Within MACE-MPA-0 (machine-learned potential), Al substituting for Ga (site 3 of 4) in Mg2ZnGa9 (P4/mmm) (1 in 18) is found to have a substitution energy E_sub of 0.2 eV.
Within vdW-DF-C09, Cd at the Hf position in HfCoSi (#62) (1 in 8) (remark: doubtful: it includes the strain energy of another functional's geometry) is found to have a substitution energy E_sub of 2.6 eV.
Within DFT-HSE06, Ge at the As position (8-fold site) in La₂Ir₄InAs₃ (#115) (1 in 12) is found to have a substitution energy E_sub of 0.1 eV.
Within MACE-MPA-0 (machine-learned potential), Se at the N position (5-fold site) in Ta₄N₅ (#87) (1 in 20) is found to have a substitution energy E_sub of 2.9 eV.